Simulation summary

AM05 gives orthorhombic Cr1 Sb1 Ti1 in #62 a theoretical bandgap energy of 0.00 eV.